Simulation summary

BaSr2CrO5 (space group I4/mcm) by r2SCAN+U => ΔH_f -2.85 eV atom⁻¹
Mg6RhSn2 (space group No. 189) by r2SCAN meta-GGA => ΔH_f -0.28 eV atom⁻¹
Hf6CoSn2 (space group No. 189) by r2SCAN meta-GGA => ΔH_f -0.38 eV atom⁻¹
Ca2NiZn4Ga3 (space group P-4m2) by r2SCAN meta-GGA => ΔH_f -0.33 eV atom⁻¹
Na2PbNpBr8 (space group No. 10) by r2SCAN+rVV10 => ΔH_f -1.49 eV atom⁻¹
IrTeI (space group No. 11) by r2SCAN+rVV10 => ΔH_f -0.22 eV atom⁻¹
PtZn8Ga2 (space group No. 12) by r2SCAN meta-GGA => ΔH_f -0.10 eV atom⁻¹
SrBi2ScO6 (space group No. 146) by r2SCAN meta-GGA => ΔH_f -2.17 eV atom⁻¹
Ra2CuHgO4 (space group No. 123) by r2SCAN+U => ΔH_f -1.79 eV atom⁻¹
SrCaAg2 (space group No. 38) by r2SCAN meta-GGA => ΔH_f -0.29 eV atom⁻¹
Rb2MgMnH6 (space group No. 164) by r2SCAN meta-GGA => ΔH_f -0.26 eV atom⁻¹
RbKTe2 (space group No. 189) by r2SCAN+rVV10 => ΔH_f -1.00 eV atom⁻¹